Calculated properties

r²SCAN+rVV10 predicts that CrNbS5 (P21/m) has a volume of 18.7 Å³ per atom.
PBEsol predicts that a (010)-oriented surface of Cd3PbS4 (Cm) (slab thickness = 8.4 Å) has a computed smallest direct gap of 1.587 eV.
vdW-DF2 gives a (11-20)-oriented surface of Ga5Sr (P6/mmm) (slab thickness = 6.8 Å) (remark: doubtful: it includes the strain energy of another functional's geometry) a surface energy of 0.31 J/m².
r2SCAN gives SnIn6 (R-3) a density of states within about 0.2 eV of the Fermi level of 0.432 states/eV per atom.